First-principles data

Experiment gives undoped ZnSe0.5Te0.5 (alloy, F-43m) a band gap of 2.12 eV. SCAN+rVV10 gives a phosphorus substitutional on selenium (site 2 of 2) in orthorhombic Zn₂SeTe (space group Pmm2) (1-in-6 replacement) a calculated widest gap near the Fermi level of 1.417 eV and a calculated gap between filled and empty levels of 0.000 eV. HISS+SOC predicts that a neutral oxygen vacancy (site 8 of 8) in monoclinic BiTeO₄ (space group Cc) (simulation box of 24 atoms) has a calculated widest gap near the Fermi level of 3.202 eV and a calculated gap between filled and empty levels of 3.202 eV. HSE predicts that a titanium substitutional on yttrium in rhombohedral Y₆MoO₁₂ (space group R3̄) (1-in-12 replacement) has a calculated widest gap near the Fermi level of 2.002 eV, a calculated gap between filled and empty levels of 1.826 eV and a net spin moment of the cell of 1 μB. HSE gives a gallium substitutional on zinc (site 2 of 2) in monoclinic MgSnZn₂O₄ (space group Cm) (1-in-8 replacement) a calculated widest gap near the Fermi level of 1.549 eV and a calculated gap between filled and empty levels of 0.000 eV. HSE predicts that monoclinic Zn₆S₂SeTe₃ (space group Cm) has a calculated widest gap near the Fermi level of 1.643 eV and a calculated gap between filled and empty levels of 1.643 eV. HSE predicts that the neutral oxygen self-interstitial in orthorhombic perovskite KNbO₃ (simulation box of 30 atoms) has a calculated widest gap near the Fermi level of 3.273 eV and a calculated gap between filled and empty levels of 3.273 eV. HSE predicts that a neutral calcium vacancy in orthorhombic CaHfO₃ (space group Imma) (simulation box of 30 atoms) has a calculated widest gap near the Fermi level of 4.206 eV, a calculated gap between filled and empty levels of 0.000 eV, a net spin moment of the cell of 2 μB and a largest spin moment on one atom of 0.686 μB. HSE gives a neutral lutetium-on-yttrium antisite defect in monoclinic La₂YLuO₆ (space group P2₁/c) (simulation box of 40 atoms) a calculated widest gap near the Fermi level of 6.360 eV and a calculated gap between filled and empty levels of 6.360 eV.